Simulation summary

CoPdNi2Si8 (space group Cm), at 6 GPa by r2SCAN → lattice parameter along the a axis 12.63 Å, unit cell dimension b 3.782 Å, lattice constant c 6.626 Å, theoretical density 5.392 g/cm3, average nearest-neighbor distance 2.292 Å, shortest Si nearest-neighbour distance 2.267 Å
Gd2PtCd2In6 (space group P4/mmm) by PBE+U → net magnetization 0.0 μB per atom